Simulation summary

Crystal	Symmetry	Case	Functional	Result
Mo3S5Te	P3m1	-	hybrid DFT (HSE06)	calculated VBM–CBM gap 0.00 eV
MgHfPd$_2$	Fm$\bar{3}$m	-	hybrid DFT (HSE06)	volume 17.1 A^3/atom
Hf$_3$ZrNi$_4$Ga$_2$Sb$_2$	C2	uniaxial [001] strain of -1.2%	DFT (r2SCAN)	volume 17.6 A^3/atom
Cu$_5$Al$_4$	I4/mmm	-	hybrid DFT (HSE06)	calculated VBM–CBM gap 0.00 eV